Calculated properties

r2SCAN (VASP) predicts that B on C's site at the intrinsic stacking fault on (111) in C in Fd-3m (charge 0, with its carrier, as in a heavily doped crystal) has a Bader charge on B at the site closest to the fault plane of 2.0 e, a minimum B–C separation for the site nearest the fault plane of 1.591 angstrom, a distance of the B atom from its nominal position when occupying the site nearest the fault plane of 0.01 angstrom, a Q_Bader(B), far from the fault of 2.0 e, a distance from B to its nearest C neighbor in the bulk-like region far from the fault of 1.573 angstrom and a B off-site displacement (far from the fault plane) of 0.01 angstrom.
r²SCAN predicts that a substitutional Si impurity at the B site adjacent to a substitutional Si impurity at the B site (Si_B–Si_B) in h-BN in P6_3/mmc (at the experimental lattice parameters, charge state 0) has a B Bader charge (one atom, 2.9 Å from the defect center) of 1.71 e, a N Bader charge (one atom, 3.0 Å from the defect center) of -2.29 e, a B Bader charge (one atom, 3.1 Å from the defect center) of 2.21 e, an average Bader charge of 2 B atoms 3.3 Å from the defect center of 2.22 e, a N Bader charge (one atom, 3.3 Å from the defect center) of -2.20 e and a B Bader charge (one atom, 3.4 Å from the defect center) of 2.22 e.
r²SCAN gives B trapped at a vacancy of V in VC in Fm-3m (B next to 4 C, host C displaced off the lattice sites) (remark: run without spin, though r2SCAN would give the crystal moments) a Bader charge on B of 1.84 e and a Bader atomic volume of boron of 2.4 Å³.
r²SCAN predicts that an added boron atom in amorphous Ta4N5 (in one cell, at the most stable site, with nearby atoms N 1.45, N 1.49, N 1.50, Ta 2.61, Ta 2.71, Ta 2.97, Ta 2.99 Å away) (remark: a most stable site has a host atom moved to another place, and a lower one may have been missed; a learned potential made the glass) has a Bader charge on B of 2.15 e, an approximate partial atomic volume of boron of 1.3 Å³ and a maximum host-atom displacement (Ta atom) of 1.72 angstrom.